compound & space group & system & theory & result \\
\hline
BiSbS3 & - & two-dimensional structure, +1.6% equibiaxial in-plane strain & WC & calculated direct gap Eg,dir 1.151 eV \\
NaAuHg & P-6m2 & - & RPBE & average volume per atom 23 Å3/atom \\